DFT results

When the (010) surface of tantalum nickel sulfide Ta₂Ni₃S₈ (Pbam, orthorhombic) (S-terminated, with Ni and S beneath) is calculated with r2SCAN, the shift of the outer S atoms toward the vacuum, relative to the slab midplane is 0.03 angstrom.

We ran r²SCAN with HSE06 band edges on Li vacancy in Li4P2S6 (P-3m1) (site 6h at 0.33 0 0.5) (remark: further charges may be stable) and found that its number of unpaired spins in charge state 0 is 1 and its number of unpaired spins in charge state -1 is 0.00.

We ran r²SCAN+rVV10 with HSE06 band edges on a vacancy on the Sr sublattice (V_Sr) in ordered SrSe₀.₂S₀.₈ (C2/m, monoclinic) (Wyckoff 2a (0, 0, 0), at the chemical potential limit that most favors the defect) and found that its defect formation energy ΔH_D,q (q = +4, E_F = E_V) is 2.85 eV, its defect formation energy ΔH_D,q (q = +3, E_F = E_V) is 2.68 eV, its defect formation energy ΔH_D,q (q = +2, E_F = E_V) is 2.37 eV, its defect formation energy ΔH_D,q (q = +1, E_F = E_V) is 3.38 eV, its defect formation energy ΔH_D,q (q = 0, E_F = E_V) is 3.78 eV and its defect formation energy ΔH_D,q (q = -1, E_F = E_V) is 3.78 eV.

We ran r2SCAN on the (010) surface of titanium tin oxide Ti₃Sn₇O₂₀ (Cmmm, orthorhombic) (terminated by 5 O, with Ti₃Sn₇O₁₀ beneath, from the bulk band edges) and found that its E_vac − E_VBM is 7.80 eV.

When the (100) surface of KSn(C2O4)F (P21/c) (ending in Sn over O) is calculated with r²SCAN+rVV10, the shift of the outer Sn atoms toward the vacuum, relative to the slab midplane is 0.10 angstrom.

We ran r2SCAN on the (101) surface of Ba2IrO4 (I41/acd) (ending in O over BaO and Ir) and found that its shift of the outer O atoms toward the vacuum, relative to the slab midplane is 0.06 angstrom.

When a statistically disordered mixed crystal of CdMgSe (37.1% Cd) (F4̄3m, cubic) is calculated with r²SCAN+rVV10, the heat of mixing is 1.5 meV atom⁻¹, the symmetric Margules parameter W is 0.013 eV per shared site, the ρ_calc is 4.20 g cm⁻³ and the relative volume of mixing ΔV_mix/V_Vegard is -0.1 %.

We ran r²SCAN with HSE06 band edges on N on O's site in Mg3ZnO4 (Pm-3m) (site 3d at 0.5 0 0) and found that its ZPL energy for electron capture by the 0 charge state is 2.60 eV, its Franck-Condon shift d_FC for capture of an electron by a center of charge 0 is 0.88 eV, its mean phonon energy E_ph for capture of an electron by the 0 charge state is 67 meV, its lower bound on the HR factor for electron capture at charge 0 is 13.1, its configuration-coordinate crossing-point barrier for electron capture by the 0 charge state is 0.84 eV and its luminescence peak if a centre of charge 0 captures an electron radiatively is 1.72 eV.

We ran r2SCAN on migration of the La interstitial in zinc-blende gallium antimonide (q=+3) and found that its migration barrier in all three dimensions is 1.85 eV.

When the (101̄0) surface of B2 K3 O12 Ta3 (P6̄2m, hexagonal) (terminated by a half layer of O, with K beneath) is calculated with r2SCAN, the shift of the outer O atoms toward the vacuum, relative to the slab midplane is -0.07 angstrom.

We ran RPA+ on r²SCAN's orbitals on S migration by the interstitial mechanism in BAs (zinc-blende, charge 0) (remark: r2SCAN's gap at that k-point is only 0.44 eV in one structure, and the RPA is unsure at small gaps; this method missed its lab check) and found that its migration barrier in all three dimensions is 1.09 eV.

When interstitial Li in PdSeO3 (P21/m) is calculated with HSE06, the (+/0) charge transition level above the VBM is 2.41 eV and the (+/0) charge transition level below the CBM is 0.43 eV.

When a self-trapped electron in C12H10CdN2O8 (P2/c) is calculated with r²SCAN+rVV10 (remark: the carrier may be free), the E_ST is 0.27 eV, the level position below the CBM is 0.67 eV and the lattice distortion energy is 0.40 eV.

When the Cu–Ga complex (Cuᵢ–Ga_Si) in alpha-quartz silicon dioxide is calculated with HSE06, the complex binding energy (Ga_Si× + Cuᵢ• ⇌ (Ga_Si-Cuᵢ)•, energy cost of separating the pair) is 2.82 eV and the complex binding energy (Ga_Si′ + Cuᵢ• ⇌ (Ga_Si-Cuᵢ)×, energy cost of separating the pair) is 1.48 eV.

When the H–La complex (Hᵢ–La_Zr) in monoclinic zirconium dioxide is calculated with PBE0 (remark: the host may rearrange around La_Zr–H_i(+2); the host may rearrange around La_Zr(+1)), the complex binding energy (La_Zr• + Hᵢ• ⇌ (La_Zr-Hᵢ)••, energy cost of separating the pair) is 0.13 eV.

We ran r²SCAN+U on a statistically disordered mixed crystal of Mo₀.₇₅Ir₀.₂₅O₂ (P4₂/mnm, tetragonal) and found that its formation energy is -1.79 eV per atom.

When substitutional N on the Se site (N_Se) in Na3 Se4 Si1 (P2₁/c, monoclinic) (Wyckoff position 4e at (0.48, 0.15, 0.22)) is calculated with r²SCAN+rVV10 with HSE06 band edges, the number of unpaired spins in charge state +1 is 0.00, the number of unpaired spins in charge state 0 is 1 and the number of unpaired spins in charge state -1 is 0.00.

We ran r²SCAN+rVV10 with HSE06 band edges on Ga on La's site in La2CuGaSe5 (Cmc21) (site 4a at 0 0.12 0) (remark: further charges may be stable) and found that its ZPL (h⁺ capture at q = -1) is 1.07 eV, its reorganisation energy λ for hole capture by a centre of charge -1 is 0.66 eV, its average phonon energy for hole capture in charge state -1 is 13 meV, its S (Huang–Rhys, lower bound) for h⁺ capture at q = -1 is 50.4 and its classical energy barrier for hole capture by multiphonon emission at charge -1 is 0.06 eV.

We ran r²SCAN with HSE06 band edges on interstitial H in Cu2P7 (C2/m) (remark: further charges may be stable) and found that its (+/-) charge transition level above the VBM is 0.76 eV and its (+/-) charge transition level below the CBM is 0.53 eV.

We ran r2SCAN on the (112) surface of Mg-Ta-Ir compound MgTaIr₂ (I4/mmm, tetragonal) (MgTaIr₂-terminated, with MgTaIr₂ beneath) and found that its shift of the outer Ir atoms toward the vacuum, relative to the slab midplane is -0.14 angstrom, its shift of the outer Ta atoms toward the vacuum, relative to the slab midplane is -0.15 angstrom and its shift of the outer Mg atoms toward the vacuum, relative to the slab midplane is 0.46 angstrom.

We ran r²SCAN with HSE06 band edges on Zn vacancy in Zn5SeS4 (I-4m2) (site 4e at 0 0 0.2) (remark: further charges may be stable) and found that its number of unpaired spins in charge state +2 is 0.00, its number of unpaired spins in charge state 0 is 0.00, its number of unpaired spins in charge state -1 is 1 and its number of unpaired spins in charge state -2 is 0.00.

We ran r²SCAN+U on the (11-20) surface of NiGa2SnO6 (R3) (ending in O over O and O and, on the other side, ending in O over O, O and NiGa2Sn) and found that its γ_avg is 1.71 J m-2, its filled surface-state position with respect to the VB maximum is 1.25 eV, its offset of the empty surface band minimum below the bulk CBM is 0.18 eV and its average isotropic surface stress (positive = tensile) is 1.3 N/m.

When the (010) surface of Tl₂Zn(SO₄)₂·6H₂O (P2₁/c, monoclinic) (O-terminated, with H beneath) is calculated with r2SCAN, the filled surface-state position with respect to the VB maximum is 0.19 eV and the mean of the two principal surface stresses (tension positive) is 0.1 N/m.

When a vacancy on the S sublattice (V_S) in spinel Y₂MgS₄ is calculated with r²SCAN with HSE06 band edges (remark: further charges may be stable), the (2+/+) charge transition level above the VBM is 2.20 eV, the (2+/+) charge transition level below the CBM is 0.58 eV, the (+/0) charge transition level above the VBM is 2.72 eV and the (+/0) charge transition level below the CBM is 0.06 eV.